compound; symmetry; system; functional; remark; q_min (most negative stable charge) [e]
polar orthorhombic HfO2; #29; complex formed by hafnium-site scandium and hafnium-site silicon; HSE06; shallow levels aren't counted; -3